Calculated properties

Y₄InN₅ (space group #166) by PET-OMat-S (machine-learned potential) => atomic volume 14.4 Å³ per atom